Calculated properties

We ran HSE06 on an Arᵢ center in boron nitride [F-43m] (remark: the carriers may be the host's own; a lower state may be missing; not converged with the cell's size; this method missed its lab check on levels) and found that its no-phonon line energy for hole trapping by the defect in charge state 0 is 3.07 eV, its E_rel (h⁺ capture at q = 0) is 0.87 eV, its average phonon energy for hole capture in charge state 0 is 113 meV, its lower bound on the electron–phonon coupling strength (Huang–Rhys S) for hole capture at defect charge 0 is 7.8, its classical barrier height Eb for nonradiative h⁺ capture at q = 0 is 1.38 eV and its emission peak energy for radiative hole capture in charge state 0 is 2.20 eV.
When an Ir_{Ga} center in GaAlSb₂ [P-4m2] (chemically ordered alloy) is calculated with HSE06 (remark: a lower state may be missing), the no-phonon line energy for hole trapping by the defect in charge state -1 is 0.70 eV, the E_rel (h⁺ capture at q = -1) is 0.18 eV, the average phonon energy for hole capture in charge state -1 is 18 meV, the classical barrier height Eb for nonradiative h⁺ capture at q = -1 is 0.39 eV, the emission peak energy for radiative hole capture in charge state -1 is 0.53 eV and the emission FWHM at 300 K for hole capture in charge state -1 is 0.23 eV.
When an Ag_{Te} center in α-tellurium dioxide is calculated with r2SCAN with HSE06 band edges, the no-phonon line energy for hole trapping by the defect in charge state -3 is 2.13 eV, the E_rel (h⁺ capture at q = -3) is 0.78 eV and the classical barrier height Eb for nonradiative h⁺ capture at q = -3 is 0.57 eV.
We ran r2SCAN with HSE06 band edges on a Tiᵢ center in cubic scandia [Ia-3] (remark: a lower state may be missing; an unsure finite-size correction) and found that its no-phonon line energy for hole trapping by the defect in charge state +2 is 3.09 eV, its E_rel (h⁺ capture at q = +2) is 1.21 eV and its emission FWHM at 300 K for hole capture in charge state +2 is 0.70 eV.
When an As_{Al} center in InAlP₂ [P-4m2] is calculated with HSE06, the zero-phonon line energy E_ZPL for capture of an electron by the defect with charge +1 is 1.20 eV, the relaxation energy for electron capture in charge state +1 is 0.22 eV, the average phonon energy for electron capture in charge state +1 is 38 meV, the lower bound on the electron–phonon coupling strength (Huang–Rhys S) for electron capture at defect charge +1 is 5.8, the classical energy barrier to non-radiative electron capture by the defect in charge state +1 is 1.11 eV and the vertical emission energy for radiative electron capture by the +1 state is 0.98 eV.
We ran DD-RSH-CAM on a Pt_{Hf} center in zircon-type hafnium orthosilicate and found that its no-phonon line energy for hole trapping by the defect in charge state -2 is 4.99 eV, its E_rel (h⁺ capture at q = -2) is 1.33 eV, its average phonon energy for hole capture in charge state -2 is 62 meV, its classical barrier height Eb for nonradiative h⁺ capture at q = -2 is 2.52 eV, its emission peak energy for radiative hole capture in charge state -2 is 3.66 eV and its emission FWHM at 300 K for hole capture in charge state -2 is 0.74 eV.
When a Ni_{As} center in monoclinic arsenic selenide [P2₁/c] (site 4e (3 × Se, mean bond length 2.42 Å)) is calculated with HSE06 (remark: this method missed its lab check on levels), the zero-phonon line energy E_ZPL for capture of an electron by the defect with charge 0 is 1.51 eV, the relaxation energy for electron capture in charge state 0 is 0.27 eV, the average phonon energy for electron capture in charge state 0 is 19 meV, the lower bound on the electron–phonon coupling strength (Huang–Rhys S) for electron capture at defect charge 0 is 14.2, the classical energy barrier to non-radiative electron capture by the defect in charge state 0 is 1.39 eV and the vertical emission energy for radiative electron capture by the 0 state is 1.23 eV.
We ran DD-RSH-CAM on Cr on Al's site in GaAl3P4 [P-43m] (an ordered alloy) (remark: this method missed its lab check on levels) and found that its zero-phonon line energy E_ZPL for capture of an electron by the defect with charge 0 is 1.35 eV, its relaxation energy for electron capture in charge state 0 is 0.25 eV, its average phonon energy for electron capture in charge state 0 is 39 meV, its lower bound on the electron–phonon coupling strength (Huang–Rhys S) for electron capture at defect charge 0 is 6.5, its classical energy barrier to non-radiative electron capture by the defect in charge state 0 is 1.22 eV and its vertical emission energy for radiative electron capture by the 0 state is 1.10 eV.
When Pt on Ga's site in luzonite Ga3AlAs4 [P-43m] (an ordered alloy) is calculated with DD-RSH-CAM, the zero-phonon line energy E_ZPL for capture of an electron by the defect with charge 0 is 1.06 eV, the relaxation energy for electron capture in charge state 0 is 0.18 eV, the average phonon energy for electron capture in charge state 0 is 23 meV, the lower bound on the electron–phonon coupling strength (Huang–Rhys S) for electron capture at defect charge 0 is 7.8, the classical energy barrier to non-radiative electron capture by the defect in charge state 0 is 1.05 eV and the vertical emission energy for radiative electron capture by the 0 state is 0.87 eV.
We ran r2SCAN+rVV10 with HSE06 band edges on a Sc_{Sb} center in stibnite antimony sulfide (Wyckoff position 4c, coordinated by 5 S at an average distance of 2.70 Å) and found that its no-phonon line energy for hole trapping by the defect in charge state -2 is 1.36 eV, its E_rel (h⁺ capture at q = -2) is 0.65 eV, its average phonon energy for hole capture in charge state -2 is 13 meV, its lower bound on the electron–phonon coupling strength (Huang–Rhys S) for hole capture at defect charge -2 is 48.5, its classical barrier height Eb for nonradiative h⁺ capture at q = -2 is 0.19 eV and its emission FWHM at 300 K for hole capture in charge state -2 is 0.44 eV.
When a Sn_{Se} center in Ge₄Se₃S [P-1] (alloy with ordered site occupancy, 2i crystallographic site with 3 adjacent germanium atoms, 2.57 Å away on average) is calculated with DD-RSH-CAM (remark: a charge may not be stable; a lower state may be missing), the no-phonon line energy for hole trapping by the defect in charge state -1 is 0.82 eV, the E_rel (h⁺ capture at q = -1) is 0.19 eV, the average phonon energy for hole capture in charge state -1 is 16 meV, the lower bound on the electron–phonon coupling strength (Huang–Rhys S) for hole capture at defect charge -1 is 11.7, the classical barrier height Eb for nonradiative h⁺ capture at q = -1 is 0.52 eV and the emission peak energy for radiative hole capture in charge state -1 is 0.63 eV.
We ran HSE06 on Re on Sr's site in cubic SrTiO3 [Pm-3m] (remark: an unsure finite-size correction) and found that its zero-phonon line energy E_ZPL for capture of an electron by the defect with charge +5 is 1.75 eV, its relaxation energy for electron capture in charge state +5 is 0.97 eV, its average phonon energy for electron capture in charge state +5 is 78 meV, its lower bound on the electron–phonon coupling strength (Huang–Rhys S) for electron capture at defect charge +5 is 12.5, its classical energy barrier to non-radiative electron capture by the defect in charge state +5 is 0.16 eV and its vertical emission energy for radiative electron capture by the +5 state is 0.78 eV.